First-principles data

Cu2ZnCl4 (P-42m, #111) was studied in r2SCAN+D3(BJ), where its energy of formation equals -0.92 eV per atom.
Within AM05, Ca2HfS4 (I4/mmm, #139) is found to have an energy of formation of -1.63 eV per atom.
Within DFT (LDA), NiB4 (R-3m, #166) is found to have an energy of formation of -0.07 eV per atom.
Within DFT-r2SCAN, Mg4Al3GaAs4O4 (P1, #1) is found to have an energy of formation of -1.58 eV per atom.
ScZrSnC (P-6m2, #187) was studied in DFT-HSE06, where its energy of formation equals -0.88 eV per atom.
Cs2SeF2Cl4 (I4/mmm, #139) was studied in DFT-HSE06, where its energy of formation equals -1.54 eV per atom.
Within r2SCAN+rVV10, Hg3NI3 (Pm, #6) is found to have an energy of formation of -0.07 eV per atom.
Within r2SCAN+rVV10, Ag2HfBr6 (P-31m, #162) is found to have an energy of formation of -1.27 eV per atom.